Computed values

single Mo adatom on one layer of pseudomorphic Co on Cu(111) by RPBE (remark: the same calculation in r2SCAN+rVV10 missed its lab check on metal adatoms; the added element's arrangement is assumed) → adsorption energy from the free atom (negative if bound) -4.230 eV